Computed values

added carbon atom in amorphous Ti₃₅Al₁₅N₅₀, not ZPE-corrected, mean across cells / r²SCAN (remark: not checked against measurements; the glass itself settled at a saddle, which makes this unsure; an unconverged hop may be higher; for H in metallic glasses such barriers are mostly above the measured ones; a learned potential made the glass) / activation energy of permeation per atom, from diamond: 2.85 eV
added hydrogen atom in amorphous W₃₆Si₁₄N₅₀, in one cell, at the highest saddle of the easiest endless path, with nearby atoms Si 1.63, W 1.76, N 2.09 Å away, without zero-point energy / PBEsol on rescaled r2SCAN geometries (remark: not checked against measurements; for H in metallic glasses such barriers are mostly above the measured ones; a learned potential made the glass) / activation energy for permeation per atom relative to H₂ gas: 1.00 eV / Ea,diff: 1.52 eV
added sulfur atom in amorphous Ru₅₀Ta₅₀, not ZPE-corrected, mean across cells / r²SCAN (remark: not checked against measurements; the chain of hops may not join up in DFT; for H in metallic glasses such barriers are mostly above the measured ones; a learned potential made the glass) / activation energy for permeation per atom relative to triplet S₂ gas: 0.48 eV / Ea,diff: 2.40 eV
added oxygen atom in amorphous Cu₅₀Zr₅₀, in one cell, at the highest saddle of the easiest endless path, with nearby atoms Zr 2.04, Zr 2.05, Zr 2.06, Cu 2.07 Å away, without zero-point energy / r²SCAN (remark: not checked against measurements; for H in metallic glasses such barriers are mostly above the measured ones; a learned potential made the glass) / activation energy for permeation per atom relative to triplet O₂ gas: -3.94 eV / Ea,diff: 1.91 eV